According to r²SCAN, a (20-1)-oriented PbBi4S7 surface (C2/m) has a surface energy γ of 0.35 J/m^2.
According to r²SCAN, a (131)-oriented Zr4GaC2 surface (Cmcm) has a surface energy γ of 2.03 J/m^2.
According to r2SCAN+rVV10, a (0001)-oriented Au2Sb3 surface (R-3m) has a surface energy γ of 0.59 J/m^2.
At the r²SCAN level, a (011)-oriented B19 TiPd surface (Pmma) shows a surface energy γ of 1.81 J/m^2.
At the r²SCAN level, the (110) surface of Ta8Rh (I4/mmm) shows a surface energy γ of 2.52 J/m^2.
According to r²SCAN, a (150)-oriented Zr3OsO surface (Cmcm) has a surface energy γ of 1.82 J/m^2.
At the r2SCAN+rVV10 level, the (101) surface of Pd6Se (Pnma) shows a surface energy γ of 1.43 J/m^2.
According to r²SCAN, the (20-1) surface of InGa3O6 (Cm) has a surface energy γ of 0.90 J/m^2.
According to r2SCAN+rVV10, a (110)-oriented RbYS4 surface (P4/nbm) has a surface energy γ of 0.52 J/m^2.
According to r²SCAN, a (111)-oriented ZnIn2SnO6 surface (Ibca) has a surface energy γ of 1.01 J/m^2.
At the r2SCAN+rVV10 level, a (21-31)-oriented Cs3AgSe2 surface (R-3c) (remark: may be polar) shows a surface energy γ of 0.31 J/m^2.
According to r²SCAN, a (001)-oriented Sr3Al2Si2 surface (Immm) has a surface energy γ of 0.45 J/m^2.